{"formula": "MnFeNi2P2", "sg": "#31", "xc": "PET-OMat-S (machine-learned potential)", "bulk modulus [GPa]": 180}